Calculations on Cu substituting for Ag in Zr2AgIn (space group P4/mmm) (1 in 8) with PBEsol yield a density of electronic states g(E) within roughly 0.4 eV on either side of the Fermi level of 0.786 states/eV per atom.

With r2SCAN+SOC, we obtain for Pd-site Au in Ga$_2$PdRhLa (space group #119) (1/5 substitution) a density of electronic states g(E) within roughly 0.4 eV on either side of the Fermi level of 0.605 states/eV per atom.

With r²SCAN, we obtain for a neutral Ga interstitial in Y3TiGa12 (space group P4/mmm) (32-atom cell) a density of electronic states g(E) within roughly 0.4 eV on either side of the Fermi level of 0.378 states/eV per atom.

Calculations on a neutral In-on-Au antisite defect (10-fold site) in In$_2$Au$_4$Sb (space group #11) (28-atom supercell) with HSE06 yield a density of electronic states g(E) within roughly 0.4 eV on either side of the Fermi level of 0.350 states/eV per atom.

With vdW-DF-C09, we obtain for Mn$_2$CrC (space group #63) a density of electronic states g(E) within roughly 0.4 eV on either side of the Fermi level of 0.981 states/eV per atom.

With r²SCAN, we obtain for a neutral Cu interstitial in Cu$_2$Sc$_5$ (space group #15) (28-atom supercell) a density of electronic states g(E) within roughly 0.4 eV on either side of the Fermi level of 0.891 states/eV per atom.

With r2SCAN+SOC, we obtain for Zr$_{15}$C$_{11}$NO$_3$ (space group #8) a density of electronic states g(E) within roughly 0.4 eV on either side of the Fermi level of 0.288 states/eV per atom.

Calculations on Hf-site Na (site 3 of 3) in TaHf$_5$C$_4$N$_2$ (space group #164) (1/15 substitution) with r2SCAN+D3(BJ)-ATM yield a density of electronic states g(E) within roughly 0.4 eV on either side of the Fermi level of 0.179 states/eV per atom.